La12Y3Sc [P4/mmm], neutral Y-on-La antisite (site 5 of 5), 32-atom cell by GGA-PBEsol → electronic density of states near the Fermi level (within about 0.4 eV) 1.470 states/eV per atom
Sr3PdGa3 [P-1], neutral H interstitial, 28-atom cell, from the pure elements by GAM (remark: doubtful: it includes the strain energy of another functional's geometry) → E_form -0.1 eV
PtPdS₄ [P2₁/c], I dopant on a S site (I_S) (next to 2 Pd and 1 S), 6.25% I-doped by LAK → net μ_spin per cell 1 μB, largest single-site spin moment (m_max) 0.380 μB
Mo₂VSe₂Te₄ [P3m1], neutral missing Se atom (Va_Se) (site 2 of 2), supercell of 36 atoms by rVV10 → computed energy gap between occupied and unoccupied states 0.000 eV
Fr2ZnTe2 [C2/c], I substituting for Te, 1 in 12 by HSE (remark: doubtful: it includes the strain energy of another functional's geometry) → substitution energy E_sub 1.0 eV
Ag₈Al [I4/mmm] by HSE (remark: doubtful: it includes the strain energy of another functional's geometry) → formation energy from the elements 0.0 eV atom⁻¹
YCoRuGe2 [I-4m2] by GGA-PBEsol → lattice parameter along the a axis 4.042 Å, c 9.998 Å, density 8.016 g cm⁻³, nearest-neighbor distance averaged over all atoms 2.518 Å, shortest interatomic distance 2.366 Å
B6P3AsSb2 [Cm], neutral As-on-B antisite (next to 1 P), 36-atom cell, from the pure elements by vdW-DF2 (remark: doubtful: it includes the strain energy of another functional's geometry) → E_form 4.9 eV
In₃Se₂S [P3m1], neutral missing In atom (v_In) (site 1 of 6), supercell of 36 atoms by HSE06+D3(BJ) (remark: doubtful) → net μ_spin per cell 1 μB
CaF2 [Fm-3m], Er substituting for Ca, 1 in 8 by GGA-PBEsol → substitution energy E_sub 0.9 eV
Ta6RhNi [Pm-3] by r²SCAN → cell volume per atom 17 Å³/atom
Bi₂SSe₂, neutral missing Se atom (v_Se) (3-fold site) in a sheet, supercell of 35 atoms by GAM (remark: doubtful) → conduction band minimum below the vacuum level 5.0 eV
LaAuAlGa5 [P4mm] by PET-OMAD-S (machine-learned potential) → B_0 73 GPa
Ba₃SrIn₄P₄ [I4mm] by GGA-PBEsol → density 4.883 g cm⁻³, nearest-neighbor distance averaged over all atoms 2.691 Å, lattice parameter along the a axis 6.296 Å, c 18.58 Å, mean separation ⟨d⟩ between strontium and its 5 closest neighbors 3.142 Å, mean separation ⟨d⟩ between barium and its 5 closest neighbors 3.157 Å
(112̄0) In₄GaAsSb₄ surface [R3m], 4.5 Å thick film by r²SCAN → computed minimum direct band gap 1.644 eV
CoPtO₃ [Cmmm] by r²SCAN → lattice parameter along the a axis 6.863 Å, unit-cell edge length b 9.797 Å, c 3.167 Å, density 9.421 g cm⁻³, nearest-neighbor distance averaged over all atoms 1.936 Å, mean separation ⟨d⟩ between cobalt and its 4 closest neighbors 1.967 Å
GdLa2O3 [P-3m1] by SevenNet-l3i5 (machine-learned potential) → shear modulus (VRH average) 55.98 GPa, Young's modulus (Voigt–Reuss–Hill average) 148.4 GPa, c11 216.9 GPa, c12 103.7 GPa, c13 107.3 GPa, c33 203.6 GPa
Mn₅FeGe₃ [P6₃/mcm], Co dopant on a Mn site (Co_Mn) (11-fold site), 1 in every 20 substituted by HSE03 → electronic density of states near the Fermi level (within about 0.4 eV) 0.340 states/eV per atom, spin polarization near E_F -45.79 %, net μ_spin per cell 74.85 μB, largest single-site spin moment (m_max) 3.606 μB
W [Pm-3n], Y substituting for W (14-fold site), 1 in 32 by r²SCAN (remark: doubtful) → substitution energy E_sub 2.9 eV
Sr₂MgGa₃Al₄ [C222] by BLYP → electronic density of states near the Fermi level (within about 0.4 eV) 0.280 states/eV per atom
Ba₂PdAu₆Si [R3̄m], neutral interstitial Ba (Baᵢ), supercell of 30 atoms by r2SCAN+D3(BJ)-ATM → electronic density of states near the Fermi level (within about 0.4 eV) 0.378 states/eV per atom
Pb3SnS4 [P-1], neutral Pb-on-Sn antisite, 32-atom cell, from the pure elements by optB88-vdW (remark: doubtful: it includes the strain energy of another functional's geometry) → E_form -0.3 eV
Ca2NBr [R-3m], (11-20) surface, 3.7 Å film by HSE06@PBE → E_vac − E_VBM 3.7 eV
CaPb₂Te₃ [Immm] by vdW-DF3-opt1 → computed VBM–CBM gap 1.1 eV
Ga₅N₂As₂Sb [R3m], Si dopant on an As site (Si_As) (site 1 of 2), 1 in every 8 substituted by GGA-PBEsol (remark: doubtful: the moment doesn't fit the electron count, so bands are partly filled on this k-mesh) → net μ_spin per cell 0.556 μB, largest single-site spin moment (m_max) 0.096 μB
yttrium aluminum garnet (Y₃Al₅O₁₂), Zr dopant on an Y site (Zr_Y), 1 in every 12 substituted by DD-RSH-CAM → computed widest band gap in the vicinity of the Fermi level 4.990 eV, computed energy gap between occupied and unoccupied states 3.198 eV, net μ_spin per cell 1 μB, largest single-site spin moment (m_max) 0.666 μB [experimental value: undoped Y3Al5O12 (garnet, Ia-3d): band gap 6.5 eV (298 K)]
(010) CoPTe surface [P2₁/c], 11.5 Å thick film by mBEEF → conduction band minimum below the vacuum level 4.9 eV
TaNbCo [Fmmm] by r2SCAN+rVV10 (remark: doubtful: it includes the strain energy of another functional's geometry) → formation energy from the elements -0.1 eV atom⁻¹
Ag₄SnBi [F4̄3m], neutral interstitial H atom (Hᵢ), supercell size: 24 atoms, reference: pure elements by r²SCAN → E_form 0.5 eV
(010) V₂Se₃ surface [P2₁/m], 9.8 Å thick film by r²SCAN → surface energy per unit area 0.6 J/m²
CrPd₂Ag [P4/mmm] by GGA-PBEsol → cell volume per atom 15 Å³/atom
Fe3Al2B2 [Cmmm], (110) surface, 14.2 Å film by GGA-PBEsol → surface energy per unit area 3.2 J/m²